Crystal  Space group  Functional  Result
AmPt6B2  P6/mmm  DFT-r2SCAN  D(EF) with spin-orbit interaction 0.67 per eV per atom
MgZn2-type KPb2  -  DFT-r2SCAN  D(EF) with spin-orbit interaction 0.45 per eV per atom
MnHf3N4  I4/mmm  DFT-r2SCAN  D(EF) with spin-orbit interaction 0.21 per eV per atom; atomization energy per atom with SOC 6.67 eV atom⁻¹
MoPd3Pt4  I4/mmm  DFT-r2SCAN  D(EF) with spin-orbit interaction 0.86 per eV per atom
Mg2PtAl  P63/mmc  DFT-r2SCAN  D(EF) with spin-orbit interaction 0.26 per eV per atom; atomization energy per atom with SOC 3.79 eV atom⁻¹
Ti6WGa5  C2/m  DFT-r2SCAN  D(EF) with spin-orbit interaction 0.74 per eV per atom
half-Heusler MgPdSb  -  DFT-r2SCAN  D(EF) with spin-orbit interaction 0.39 per eV per atom
HfZr2Pt  Imm2  DFT-r2SCAN  D(EF) with spin-orbit interaction 1.02 per eV per atom; atomization energy per atom with SOC 6.10 eV atom⁻¹
NiCu4Au3  I4/mmm  DFT-r2SCAN  D(EF) with spin-orbit interaction 0.31 per eV per atom
PdAu3Bi4  Pmm2  DFT-r2SCAN  D(EF) with spin-orbit interaction 0.49 per eV per atom
BaPtAuSn2  P4/nmm  DFT-r2SCAN  D(EF) with spin-orbit interaction 0.44 per eV per atom
Hf2PdAl3  P63/mmc  DFT-r2SCAN  D(EF) with spin-orbit interaction 0.62 per eV per atom
Fe2Pd4Pt  Immm  DFT-r2SCAN  D(EF) with spin-orbit interaction 0.65 per eV per atom
Cs4Hg3Br10  I4/mmm  r2SCAN+rVV10  D(EF) with spin-orbit interaction 0.10 per eV per atom
Sr2Pt2Sn  C2/c  DFT-r2SCAN  D(EF) with spin-orbit interaction 0.50 per eV per atom
Pt3Ag5  R-3m  DFT-r2SCAN  D(EF) with spin-orbit interaction 0.42 per eV per atom
Y5Pd4Au  P4/mmm  DFT-r2SCAN  D(EF) with spin-orbit interaction 0.59 per eV per atom
Hf6O  R-3  DFT-r2SCAN  D(EF) with spin-orbit interaction 0.28 per eV per atom; atomization energy per atom with SOC 6.43 eV atom⁻¹
Ti2CoNiPt2Zn2  P-4m2  DFT-r2SCAN  D(EF) with spin-orbit interaction 0.49 per eV per atom; atomization energy per atom with SOC 4.60 eV atom⁻¹
Hf4CN2  C2/m  DFT-r2SCAN  D(EF) with spin-orbit interaction 0.25 per eV per atom; atomization energy per atom with SOC 7.27 eV atom⁻¹
Ta2Nb3Fe  Cmmm  DFT-r2SCAN  D(EF) with spin-orbit interaction 0.86 per eV per atom; atomization energy per atom with SOC 6.41 eV atom⁻¹
ErCuPb  P63mc  DFT-r2SCAN  D(EF) with spin-orbit interaction 0.12 per eV per atom
Pu2O2Te  I4/mmm  DFT-r2SCAN  D(EF) with spin-orbit interaction 0.44 per eV per atom
Y2Co2Sn2C  C2/m  DFT-r2SCAN  D(EF) with spin-orbit interaction 0.53 per eV per atom
Ta2MnRu5B2  P4/mbm  DFT-r2SCAN  D(EF) with spin-orbit interaction 0.35 per eV per atom; atomization energy per atom with SOC 6.63 eV atom⁻¹
Ti4FePt5  P4/mmm  DFT-r2SCAN  D(EF) with spin-orbit interaction 0.82 per eV per atom; atomization energy per atom with SOC 5.70 eV atom⁻¹
Fe4NiPd2Pt2  C2/m  DFT-r2SCAN  D(EF) with spin-orbit interaction 0.62 per eV per atom
La5Rh2Au5  C2/m  DFT-r2SCAN  D(EF) with spin-orbit interaction 0.58 per eV per atom
La4SnSiTe2  P2/m  r2SCAN+rVV10  D(EF) with spin-orbit interaction 0.13 per eV per atom
MoCoIr2  Amm2  DFT-r2SCAN  D(EF) with spin-orbit interaction 0.58 per eV per atom
TaNbSe4  C2/m  r2SCAN+rVV10  D(EF) with spin-orbit interaction 0.59 per eV per atom
Lu3Ir2Ge3  Cmcm  DFT-r2SCAN  D(EF) with spin-orbit interaction 0.35 per eV per atom